monoclinic ZrO$_{2}$ (space group P2$_{1}$/c), niobium–fluorine complex ($\mathrm{Nb_{Zr}}$–$\mathrm{F_{i}}$), charge -1, spin 1/2, about C1 symmetry, nucleus: Zr with 7 O at 2.05 to 2.30 Å, 3.38 Å from the atom with the most spin; DD-PBE0 on HSE06 geometries (remark: not checked against measurements); quadrupolar coupling constant of ⁹¹Zr: -34.1 MHz